We ran PBEsol on TaTiV₅Pd (Immm) and found that its formation energy from the elements is -0.02 eV atom⁻¹.